H_O (one H on an O site) in amorphous In-Ga-Zn oxide with In:Ga:Zn = 2:3:1, EF at the conduction band edge, referenced to half the total energies of O₂ and H₂ by HSE06 (remark: a learned potential made the glass; not checked against measurements; some of its traps are shallow in r2SCAN, and may ionise in a larger cell) → std. dev. of formation energy over sites, q = -1 0.58 eV
Cl_O in low-density a-InGaZnO₄ (5.53 g/cm³), EF at the conduction band edge, referenced to half the total energies of Cl₂ and O₂ by HSE06 (relaxed in HSE06) (remark: a learned potential made the glass; not checked against measurements; some of its traps are shallow in r2SCAN, and may ionise in a larger cell) → std. dev. of formation energy over sites, q = -1 0.65 eV
substitutional Cl on the O site in amorphous In-Zn-O (In:Zn = 5:1), EF at the conduction band edge, referenced to half the total energies of Cl₂ and O₂ by HSE06 (relaxed in HSE06) (remark: a learned potential made the glass; not checked against measurements; the sites that gave a value needn't be typical; some sites trap no further electrons; some of its traps are shallow in r2SCAN, and may ionise in a larger cell) → std. dev. of formation energy over sites, q = -1 0.54 eV
substitutional Cl on the O site in amorphous In-Zn-O (In:Zn = 1:2), EF at the conduction band edge, referenced to half the total energies of Cl₂ and O₂ by DD-PBE0 (remark: a learned potential made the glass; not checked against measurements; some of its traps are shallow in r2SCAN, and may ionise in a larger cell) → std. dev. of formation energy over sites, q = -1 0.94 eV